{"formula": "In6N2P3Sb", "sg": "Pm", "case": "-0.5% biaxial strain in the (010) plane", "xc": "PET-OMat-S (machine-learned potential)", "E(ε) − E(0) [meV atom⁻¹]": 0.429, "average in-plane stress (tensile positive) [GPa]": -0.590}
{"formula": "Cu6SnMoS8", "sg": "#216", "case": "+3.6% shear strain between [110] and [001]", "xc": "MACE-MPA-0 (machine-learned potential)", "E(ε) − E(0) [meV atom⁻¹]": 2.185, "shearing stress (τ) [GPa]": 0.966}
{"formula": "Zn7Cu", "sg": "#69", "case": "-4.5% biaxial strain in the (010) plane, other dimensions held", "xc": "hybrid DFT (HSE06)", "E(ε) − E(0) [meV atom⁻¹]": 37.26, "average in-plane stress (tensile positive) [GPa]": -9.543}
{"formula": "CaPt2AlSn", "sg": "#129", "case": "-2% uniaxial strain along [110]", "xc": "CHGNet 0.3.0 (machine-learned potential)", "E(ε) − E(0) [meV atom⁻¹]": 0.554, "axial stress under uniaxial loading (tensile positive) [GPa]": -0.509}
{"formula": "ordered Zr2Te2.5S0.5", "sg": "#12", "case": "+1.5% biaxial strain in the (010) plane", "xc": "PET-OMAD-S (machine-learned potential)", "E(ε) − E(0) [meV atom⁻¹]": 3.903, "average in-plane stress (tensile positive) [GPa]": 1.536}
{"formula": "Fe3B (triiron boride)", "sg": "#62", "case": "+2% biaxial strain in the (010) plane, other dimensions held", "xc": "PET-OMat-S (machine-learned potential)", "E(ε) − E(0) [meV atom⁻¹]": 9.068, "average in-plane stress (tensile positive) [GPa]": 7.116}
{"formula": "VCrMnGe", "sg": "#216", "case": "-1.2% uniaxial strain along [110]", "xc": "PET-OMat-S (machine-learned potential)", "E(ε) − E(0) [meV atom⁻¹]": 1.448, "axial stress under uniaxial loading (tensile positive) [GPa]": -3.046}
{"formula": "KRbCd2Ir2Cl12", "sg": "#5", "case": "+1% uniaxial strain along [100]", "xc": "DFT-PBEsol", "E(ε) − E(0) [meV atom⁻¹]": 0.021, "axial stress under uniaxial loading (tensile positive) [GPa]": 0.145}
{"formula": "ordered AlP0.5As0.5", "sg": "#160", "case": "-1.6% biaxial strain in the (10-10) plane", "xc": "mBEEF", "E(ε) − E(0) [meV atom⁻¹]": 6.344, "average in-plane stress (tensile positive) [GPa]": -2.942}
{"formula": "ZnSnP14", "sg": "Pnma", "case": "+3% uniaxial strain along [010]", "xc": "WC", "E(ε) − E(0) [meV atom⁻¹]": 7.892, "axial stress under uniaxial loading (tensile positive) [GPa]": 4.308}
{"formula": "Ca2Ti2SnO8", "sg": "#12", "case": "+3% uniaxial strain along [001]", "xc": "MACE-MPA-0+D3(BJ) (machine-learned potential)", "E(ε) − E(0) [meV atom⁻¹]": 6.167, "axial stress under uniaxial loading (tensile positive) [GPa]": 5.123}
{"formula": "WNb2Ge2Si4", "sg": "#12", "case": "+3% uniaxial strain along [001]", "xc": "MACE-MPA-0 (machine-learned potential)", "E(ε) − E(0) [meV atom⁻¹]": 15.60, "axial stress under uniaxial loading (tensile positive) [GPa]": 11.25}